First-principles data

Formula, Symmetry, Method, Calculated energy gap [eV]
ordered K₀.₅Rb₀.₅AgSe, "P4mm, No. 99", DD-PBE0, 1.6